First-principles data

Ba2Mn3As2O2 (I-4m2) (-2% uniaxial strain along [110]) was studied in DFT-PBEsol (remark: doubtful), where its spin polarization near EF equals -45.06 %.
Within DFT-PBE, NbV2O6 (P-3m1) is found to have a spin polarization near EF of 100 %.
orthorhombic NaLiMn2S4 (#25) (under biaxial strain of -0.5% in the (001) plane) was studied in DFT-PBE (remark: not the ground state; doubtful), where its spin polarization near EF equals 56.67 %.
Within DFT-r2SCAN, a sheet of VSnSe4 (uniaxial ΔL/L0 = -1% along the in-plane direction orthogonal to a shortest lattice vector) (remark: doubtful) is found to have a spin polarization near EF of 64.59 % and a maximum spin magnetic moment on a single atom of 1.289 μB.
rhombohedral Fe2Co4SbSi (#166) was studied in DFT-PBE, where its spin polarization near EF equals -25.44 % and its maximum spin magnetic moment on a single atom equals 2.738 μB.
cubic Cs2TlVF6 (#225) was studied in DFT (LDA), where its spin polarization near EF equals 100 % and its maximum spin magnetic moment on a single atom equals 1.786 μB.
Within PBE+D3(BJ), Mo2VReS8 (P-6m2) (+2% biaxial strain in the (0001) plane, other dimensions held) (remark: doubtful) is found to have a spin polarization near EF of 5.17 %.
Fe4Co (Fmmm) (+1% biaxial strain in the (001) plane) was studied in DFT-PBEsol, where its spin polarization near EF equals 4.69 %, its maximum spin magnetic moment on a single atom equals 2.503 μB, its energy relative to the unstrained structure equals 2.420 meV atom⁻¹ and its direction-averaged in-plane stress σip (positive for tension) equals 3.374 GPa.